formula	symmetry	system	theory	mean in-plane tensile surface stress [N/m]
BaZnP2O7	P-1	(010) surface, ending in O over O and O	r²SCAN	0.9
NaCl-type yttrium antimonide (110) surface	-	top layer YSb, then YSb	r2SCAN+rVV10	1.2
MgPtAl (100) surface	Pnma	top layer Mg, then Al	r²SCAN	1.6
NaCdSb (100) surface	Pnma	top layer Na, then Cd	r2SCAN+rVV10	0.0
Y3P2Se	P-3m1	(10-10) surface, ending in Y (out of YP) over P (out of YP) and YSe	r²SCAN	0.2
V3C2 (10-10) surface	R-3c	top layer half a layer of V3C2, then V3C2	r²SCAN	1.2
Sr2CaSn5 (110) surface	Cmcm	top layer Sn, then Sn and 2 Sr	r²SCAN	0.2
Y2CdGe2	P4/mbm	(100) surface, ending in half a plane of Cd over Ge	r²SCAN	0.5
Sr3CoIrO6 (01-12) surface	R-3c	top layer half a layer of SrCo, then O	r²SCAN	0.2
Hf3ZnN (130) surface	Cmcm	top layer Zn, then 3 Hf	r²SCAN	2.3
CaLa2Ag3 (103) surface	P4/mmm	top layer CaLa2Ag3, then CaLa2Ag3	r²SCAN	0.9
BaMg2OsH8	P42/mmc	(001) surface, ending in half a plane of BaH2 over H	r²SCAN	0.8
Co3Ge4 (010) surface	C2/m	top layer Co3Ge4, then Co3Ge4	r²SCAN	1.4
YCoGa5 (101) surface	P4/mmm	top layer half a layer of Y, then Ga	r²SCAN	2.0
Hf3NbC4	R-3m	(01-12) surface, ending in half a plane of C over half a plane of Hf, half a plane of C and HfNb	r²SCAN	0.2
ThPS	P4/nmm	(100) surface, ending in ThPS over ThPS	r²SCAN	0.5